Calculations on Ca₃Ag₃AsP₂ (space group #189) (P-62m ordering, 44% unlike pairs) with PET-OMat-S (machine-learned potential) yield a ΔE relative to the P-62m ordered structure (67% unlike pairs) of 4.492 meV/atom.